zinc-blende InAs in F-43m, Fe on In's site, neutral, 5 unpaired electrons; GGA-PBEsol (remark: the host's gap nearly or wholly closes in this functional); Fe–As stretching force constant for the 4 nearest As neighbors 4.7 eV/Å²